Compound & Symmetry & System & Method & Remark & Result \\
\hline
ZB gallium arsenide & - & O–Sn defect pair (O_As–Sn_Ga), q = 0, C3v & HSE06 at r2SCAN's lattice & - & mean distance from O to 3 Ga neighbours (for the defect's O, 64-site cell, one k-point) 1.997 Å \\
O interstitial near the SiO2/4H-SiC(11-20) interface & - & z = 0.0 Å into a-SiO2 (z = 0 at interface 1), nearest bonded atoms 3 Si at q = +2 and 2 Si at q = -2 & TASK & one site in one model; a metastable level in HSE06; the defect moves or rebonds away from this site; the same calculation in HSE06 missed its lab check & transition level above valence band of 4H-SiC (0/-1) 2.71 eV; transition level above valence band of 4H-SiC (-1/-2) 1.55 eV \\
Nb-doped β-Ga2O3 (C2/m, 1.67% of Ga sites substituted, 6.3×10²⁰ cm⁻³) & - & neutral impurity under periodic boundary conditions, site surrounded by 6 O, site-symmetry group m (C_s), cell held at the undoped r2SCAN lattice, without spin-orbit coupling & r2SCAN & the same calculation in HSE06 missed its lab check; dopant states pin the Fermi level, so the carrier count is an estimate & rise of the absorption edge (undoped host with as many electrons in rigid bands) 0.767 eV; optical effective mass (undoped host with as many electrons in rigid bands) 0.376 m_e; unscreened plasma energy (undoped host with as many electrons in rigid bands) 1.40 eV \\
tetragonal dititanium nitride & P42/mnm, #136 & In impurity, Δμ_i ≤ 0 and vacancy E_f ≥ 0 as the only bounds on the rich limits, no limits from other compounds & PBEsol on r2SCAN geometries & the same calculation in r2SCAN missed its lab check; this route is in doubt & equilibrium activation energy of diffusion by Ti vacancies, from its most stable site (Ti-rich) 5.44 eV; equilibrium activation energy of diffusion by Ti vacancies, from its most stable site (N-rich) 3.23 eV \\
Al(CH3)3Cl* → Al(CH3)3* + Cl* on the Al-terminated Ni2Al3(10-11) surface & - & - & r2SCAN+rVV10//rev-vdW-DF2 & the same calculation in rev-vdW-DF2 missed its lab check; the saddle has no imaginary mode on a rigid slab; an earlier saddle may be higher & activation barrier from the adsorbed reactant 0.09 eV \\
silicon-I & - & Sb–Te defect pair (Sb_Si–Te_Si), most stable geometry for each charge state & r2SCAN & the pair may not be bound & lowest principal value of the elastic dipole (positive if it expands the crystal) (charge +2, Fermi level at the valence band top) 14.2 eV; middle principal value of the elastic dipole (positive if it expands the crystal) (charge +2, Fermi level at the valence band top) 14.2 eV; highest principal value of the elastic dipole (positive if it expands the crystal) (charge +2, Fermi level at the valence band top) 18.7 eV \\
Al-site Zn near the a-Al2O3/a-InGa3Zn2O8 interface & - & 2.0 Å from interface 2 in a-Al2O3, coordinated by 4 O & r2SCAN & one site in one model; shallow levels aren't counted & stable charge with the Fermi level at the VBM of amorphous InGa3Zn2O8 1 e; stable charge with the Fermi level at the CBM of amorphous InGa3Zn2O8 -1 e \\
glassy GeSe2 & - & one NH3 molecule, deepest energy well in a single cell, centered 2.62 Å from the closest atom of the undisturbed matrix, with a closest contact of 2.25 Å between N and Ge & r2SCAN on r2SCAN+rVV10 geometries & not checked against measurements; a learned potential made the glass & solution energy (from the free gas, negative if bound) -0.31 eV \\
tetragonal molybdenum disilicide & I4/mmm, #139 & H bound to the Si vacancy & RPBE on rescaled r2SCAN geometries & not checked against measurements & log10 of the vacancies per host atom needed to trap half of the H (100 °C) -20.8; log10 of the vacancies per host atom needed to trap half of the H (400 °C) -11.8; log10 of the vacancies per host atom needed to trap half of the H (800 °C) -7.7 \\
Ir substituting for one Ta atom at a depth of 4.0 Å in Al-terminated Al3Ta(110) & - & - & rev-vdW-DF2 & - & height of Ir above the clean surface's top atoms -4.19 Å; displacement of Ir from the lattice site 0.22 Å; distance from Ir to the nearest Al 2.51 Å; Bader charge of Ir -3.10 e; largest displacement of a host atom 0.10 Å \\
dissociation of adsorbed CH3CH2I into adsorbed CH2CH2I and H on PF3-precovered Mo(110) (3.6 PF3 per nm²) & - & slab area 1.12 × 10⁻¹⁴ cm² per cell & harmonic transition-state theory on rev-vdW-DF2 & this method missed its lab check on clean surfaces' barriers; any barrier to entering the layer is left out; the saddle is mainly another motion than the bond's breaking; further bonds break past the saddle & log10 of the reaction probability per collision from the gas (300 °C, if the layer doesn't block it) 0.0 \\
(CH3)2NNH2 adsorbed on Ir(111) precovered with 7.8 NH per nm² & - & 1.03 nm² cell & rev-vdW-DF2 & the layer has a lower arrangement that the search missed & C-N bond length within the adsorbate 1.46 Å; N-N bond length within the adsorbate 1.43 Å \\